DFT results

r2SCAN molecular dynamics run on initially bare Si(111), with adatoms and rest atoms (2×2), then modified (added H: 2.6 per nm²), recoil ejection of SiH from the surface, entire SiH fragment knocked perpendicularly away from the surface, initially held by 3 Si–Si bonds with its Si atom 2.86 Å lower than the highest atom, lateral cell area 1.54 nm², 0 K (remark: not checked against measurements) finished: estimated residual outward kinetic energy of SiH after escape, for a recoil energy of 8.937 eV = 0.17 eV, estimated residual outward kinetic energy of SiH after escape, for a recoil energy of 10.09 eV = 1.75 eV